Calculated properties

1. Sr$_{2}$NbO$_{4}$ (I4/mmm), P = 10 GPa: AM05 density of states within about 0.2 eV of the Fermi level 0.373 states/eV per atom
2. BaSi$_{2}$ (P6/mmm), -3% biaxial (11$\bar{2}$0) strain at constant perpendicular cell length: rSCAN density of states within about 0.2 eV of the Fermi level 0.537 states/eV per atom, mean Fermi velocity 5.848 10⁵ m/s
3. Pd$_{2}$AuAgSn (P3m1), lattice fixed to that of Pd$_{2}$AuInSn: LDA density of states within about 0.2 eV of the Fermi level 0.451 states/eV per atom
4. TiCuAl2 (Fm-3m): HSE density of states within about 0.2 eV of the Fermi level 0.582 states/eV per atom, mean Fermi velocity 3.821 10⁵ m/s
5. HfW$_{2}$C$_{3}$ (P$\bar{3}$m1), lattice fixed to that of HfNb$_{2}$C$_{3}$: r²SCAN density of states within about 0.2 eV of the Fermi level 0.470 states/eV per atom, Drude plasma energy (mean over directions) 5.373 eV, Drude plasma energy (in the basal plane) 5.424 eV, Drude plasma energy (along c) 5.271 eV, resistivity times mean free path, ρλ (mean over directions) 9.463 10⁻¹⁶ Ω m², resistivity times mean free path, ρλ (in the basal plane) 9.184 10⁻¹⁶ Ω m²
6. La2CoSn (R3m): GGA-PBEsol (remark: doubtful: the average over energy may be far from the value at the Fermi level itself, and can even change the other way) density of states within about 0.2 eV of the Fermi level 0.896 states/eV per atom
7. Cu$_{2}$SnTe$_{3}$ (Imm2), +3% (010) biaxial strain: HLE17 density of states within about 0.2 eV of the Fermi level 0.141 states/eV per atom
8. Mg$_{4}$PtCu (I422): r²SCAN+SOC (remark: doubtful) density of states within about 0.2 eV of the Fermi level 0.411 states/eV per atom
9. Ba2CoAgC (P4/mmm): r²SCAN density of states within about 0.2 eV of the Fermi level 0.546 states/eV per atom
10. Sc$_{2}$Ti$_{3}$N$_{4}$ (P$\bar{3}$m1): GGA-PBEsol (remark: doubtful) density of states within about 0.2 eV of the Fermi level 0.429 states/eV per atom
11. BaTa$_{2}$P$_{2}$ (I4/mmm), lattice fixed to that of BaV$_{2}$P$_{2}$: r²SCAN+SOC density of states within about 0.2 eV of the Fermi level 0.363 states/eV per atom
12. Ta$_{2}$PdSi$_{2}$ (Immm): mBEEF density of states within about 0.2 eV of the Fermi level 0.262 states/eV per atom